{"compound": "LaCuO3", "space_group": "R-3c, rhombohedral", "system": "Cl incorporated on the O sublattice (ClO), 1 in 24", "method": "MS0", "density of states within about 0.4 eV of the Fermi level [states/eV per atom]": 0.253}
{"compound": "MnFePd2Ni4", "space_group": "Pm, monoclinic", "system": "Pt incorporated on the Pd sublattice (PtPd) (site 2 of 4), 25% Pt", "method": "DFT-PBEsol", "density of states within about 0.4 eV of the Fermi level [states/eV per atom]": 0.831, "spin polarisation near the Fermi level [%]": -21.50, "net spin moment of the cell [μB]": 19.28, "largest spin moment on one atom [μB]": 3.549}